r²SCAN + spin-orbit coupling predicts that conduction electrons in monoclinic La₂Be₂O₅ (BEL) (C2/c) has a S at carrier concentration 1e+18 cm⁻³ and T = 600 K of -741 uV/K, a S at carrier concentration 1e+19 cm⁻³ and T = 600 K of -543 uV/K, a S at carrier concentration 1e+20 cm⁻³ and T = 600 K of -345 uV/K and a S at carrier concentration 1e+21 cm⁻³ and T = 600 K of -151 uV/K.